compound & system & functional & remark & log10(k/s⁻¹) from the adsorbed state at 400 °C \\
\hline
bare W(110) slab & reaction TaCl5 → TaCl4* + Cl* at a full inhibitor layer of butanethiol (bound by BuSH → C4H9S* + ½ H2; 6.1 per nm²), surface cell area 1.48 nm², p = 10 Pa & transition-state theory on optB88-vdW//r2SCAN+rVV10 & not checked against measurements; a higher saddle may lie on the way; an unconfirmed saddle; the inhibitors move aside, over an unknown barrier; with estimated vibrations & -13.2 \\